compound, system, method, mean bond length from Si to the ligand's phenolic O [Å], d_avg(Si–OH) [Å], count of donated hydrogen bonds to outer-sphere water, number of H-bonds accepted from outer-shell waters
aqueous [Si(C6H5O2)(OH)3], "tetrahedral, singlet, ligand bound by 1 phenolic O, protonated at phenolic O; ligand, in any protonation state: catecholate", B3LYP-D4/C-PCM with 12 explicit outer waters, 1.647, 1.631, 3, 4